First-principles data

GeSi3 [P3m1]
functional: mBEEF
calculated direct gap Eg,dir: 1.215 eV

tetragonal Na2InPS4 [I-42m]
functional: DFT-PBEsol
remark: without LO-TO splitting
ω_max(Γ): 521 cm^-1